CuPt-type In0.5Ga0.5As (11-20) surface, slab thickness = 6.2 Å by r2SCAN → surface energy 0.6 J/m²
orthorhombic NiPtSi2 (010) surface in Pmc21, No. 26, slab thickness = 17.6 Å by SevenNet-l3i5 (machine-learned potential) → surface energy 1.8 J/m²
Al2AsBi in R3m, (11-20) surface, 4.2 Å film by r2SCAN (remark: doubtful: it includes the strain energy of another functional's geometry) → surface energy 0.4 J/m²
L12 Pb3La (111) surface, slab thickness = 11.5 Å by revPBE → surface energy 0.4 J/m²
monoclinic Cu3Pt (100) surface in P2/m, No. 10, slab thickness = 4.2 Å by PBEsol (remark: doubtful: it includes the strain energy of another functional's geometry) → surface energy 2.5 J/m²
PbSnSSe in R3m, (11-20) surface, 10.5 Å film by WC → surface energy 0.5 J/m²
orthorhombic ordered In0.8Ga0.2As (100) surface in Imm2, No. 44, slab thickness = 8.6 Å by SevenNet-0 (machine-learned potential) → surface energy 0.4 J/m²
trigonal Cd2MgS2Se (11-20) surface in P3m1, No. 156, slab thickness = 4.2 Å by PBEsol+D3 (remark: doubtful: it includes the strain energy of another functional's geometry) → surface energy 0.6 J/m²
tetragonal ordered In0.5Ga0.5Bi (001) surface in P-4m2, No. 115, slab thickness = 4.7 Å by PBEsol (remark: doubtful: it includes the strain energy of another functional's geometry) → surface energy 0.3 J/m²
rhombohedral ordered In0.5Al0.5N (11-20) surface in R3m, No. 160, slab thickness = 8.3 Å by r2SCAN → surface energy 1.6 J/m²
hexagonal AgCaP (10-10) surface in P-62m, No. 189, slab thickness = 12.2 Å by PBE → surface energy 0.9 J/m²
Zr3CN2 in P-3m1, (10-10) surface, 8.5 Å film by optB88-vdW (remark: doubtful: it includes the strain energy of another functional's geometry) → surface energy 3.0 J/m²
cubic Th3Na (111) surface in Pm-3m, No. 221, slab thickness = 14.3 Å by PET-OMat-S (machine-learned potential) → surface energy 0.8 J/m²
monoclinic AlGa2NP2 (010) surface in Cm, No. 8, slab thickness = 5.5 Å by PET-MAD-S 1.6 (machine-learned potential) → surface energy 1.0 J/m²
orthorhombic SnTiO4 (100) surface in Pmn21, No. 31, slab thickness = 6.2 Å by MACE-MPA-0 (machine-learned potential) → surface energy 1.2 J/m²
LaAgO2 in P63/mmc, (11-20) surface, 5.8 Å film by MACE-MPA-0+D3(BJ) (machine-learned potential) → surface energy 1.0 J/m²
hexagonal Nb5TaN6 (10-10) surface in P-62m, No. 189, slab thickness = 4.4 Å by r2SCAN → surface energy 3.2 J/m²
pyrite-type iridium ditelluride (001) surface, slab thickness = 13.1 Å by PET-MAD-S 1.6 (machine-learned potential) → surface energy 0.3 J/m²
IrCo2 in Immm, (100) surface, 5.1 Å film by SevenNet-l3i5 (machine-learned potential) → surface energy 3.1 J/m²
cubic germanium antimonide (GeSb) in Fm-3m, No. 225, (001)-oriented surface, slab thickness = 11.4 Å by PBEsol → surface energy 0.4 J/m²
C49 zirconium disilicide (110) surface, slab thickness = 7.1 Å by LDA (remark: doubtful: it includes the strain energy of another functional's geometry) → surface energy 2.2 J/m²
trigonal Si2CGe (11-20) surface in P3m1, No. 156, slab thickness = 5.2 Å by PBEsol → surface energy 1.1 J/m²
B31 nickel monosilicide (001) surface, slab thickness = 5.5 Å by LDA (remark: doubtful: it includes the strain energy of another functional's geometry) → surface energy 2.2 J/m²
cubic CoHfSi (110) surface in F-43m, No. 216, slab thickness = 10.1 Å by PET-OMat-S (machine-learned potential) → surface energy 1.6 J/m²